| crystal | case | functional | remark | result |
|---|---|---|---|---|
| 2-atom Co cluster on Si(100)-(2×1):F with one F on each dimer atom | minimum-energy geometry found, adsorbate–surface reaction allowed | HSE06+D3(BJ)//r2SCAN+rVV10 | the same calculation in r2SCAN+rVV10 missed its lab check; an atom lies within the surface; it reacts with the surface, and a lower structure may well be missing | Eb/n relative to isolated adatoms (positive = attractive) 0.14 eV; Eb/n relative to isolated gas-phase atoms (positive = bound) 2.45 eV |
| a 5-atom Zn cluster on bare TiN(111), ending in Ti | lowest form found, unreacted with the surface | r2SCAN+rVV10 | this method missed its lab check; a larger cell may hold a lower, longer shape; the slab's magnetism may be an artefact | Eb/n relative to isolated adatoms (positive = attractive) 0.23 eV; single-atom removal energy, referenced to an isolated adatom on the surface 0.39 eV; E_f/atom, referenced to the bulk metal -0.45 eV; Eb/n relative to isolated gas-phase atoms (positive = bound) 2.14 eV; splitting energy into 3-atom + 2-atom adsorbed clusters 0.59 eV |
| In_5 on the (101) face of α-cristobalite SiO2, single silanol number 4.9 OH/nm² | lowest-energy isomer identified, without surface reaction | r2SCAN+rVV10 | this method missed its lab check | Eb/n relative to isolated adatoms (positive = attractive) 0.93 eV; Eb/n relative to isolated gas-phase atoms (positive = bound) 1.62 eV; splitting energy into 3-atom + 2-atom adsorbed clusters 2.11 eV |